crystal & symmetry & system & functional & remark & result & experimental value \\
\hline
rocksalt ThS (110) surface & - & film 10.0 angstroms in thickness & LDA & - & work function 3.3 eV & ThS (Fm-3m): work function 3.4 eV (Richardson value, A = 100 A/cm2K2, thermionic emission) \\
NbTaN & P4/nmm, no. 129 & - & PBEsol & - & density of states within about 0.2 eV of the Fermi level 0.566 states/eV per atom & - \\
SnBa (001) surface & Cmcm, no. 63 & film 9.4 angstroms in thickness & PBEsol & - & work function 3.0 eV & - \\
Nb$_{2}$ScLaO$_{8}$ & Cm, no. 8 & - & SevenNet-l3i5 (machine-learned potential) & - & bulk modulus 79 GPa & - \\
NiPdGe$_{2}$ (100) surface & Pmn2$_{1}$, no. 31 & film 5.3 angstroms in thickness & PBEsol & - & work function 4.4 eV & - \\
GaV$_{3}$ (010) surface & Cmmm, no. 65 & film 8.3 angstroms in thickness & PW91 & - & work function 4.2 eV & - \\
SnSSe & P3m1 & P substituting for Se (site 2 of 3), 1 in 12 & PBEsol+D3(BJ) & doubtful & net spin moment of the cell 0.336 μB; largest spin moment on one atom 0.088 μB & - \\
LaCa$_{4}$Sr$_{3}$ & Im-3m, no. 229 & - & PET-OMAD-S (machine-learned potential) & - & bulk modulus 16 GPa & - \\
LiO4I & I41/a & sheet, 1 layer & PBEsol+D3 & - & formation energy -0.4 eV per atom & - \\
BiIn & - & (100) thin film, slab thickness of about 12 Å & PBE & doubtful & density of states within about 0.2 eV of the Fermi level 0.483 states/eV per atom & - \\
ordered GeS$_{0.5}$Se$_{0.5}$ & P2$_{1}$/m, no. 11 & two-dimensional crystal, 4 layers thick & HSE06@PBE & - & electron affinity 3.4 eV & - \\
ScGa$_{2}$YN$_{4}$ & P3m1, no. 156 & - & PBEsol & - & lattice constant a 3.389 Å; lattice constant c 10.96 Å; density 5.015 g/cm³; mean distance to the nearest neighbour 2.013 Å; mean distance from Sc to its 4 nearest neighbours 2.088 Å & - \\
Nb2O5 & Pmmn & (010) surface, 13.0 Å film & r2SCAN & - & calculated smallest direct gap 2.645 eV & bulk Nb2O5 (orthorhombic, Pbam): band gap 3.5 eV \\
Nb3Ga2 & P4/mbm & (100) surface, 3.5 Å film & PBEsol & doubtful: it includes the strain energy of another functional's geometry & surface energy 2.6 J/m² & - \\
VTaC2 & R-3m & (10-10) surface, 3.6 Å film & PBE & - & mean distance to the nearest neighbour 2.044 Å; distance between the film's outermost nuclei 2.227 Å; shortest distance between two atoms 1.996 Å & - \\
InSb & - & (110) thin film, slab thickness of about 9 Å & HSE06 & - & calculated band gap 1.3 eV & - \\